DFT results

At the DFT-r2SCAN level, Ru₂Pt₃ [R-3m, No. 166] (+2.4% (0001) biaxial strain) shows a (0001) out-of-plane strain of -1.810 %.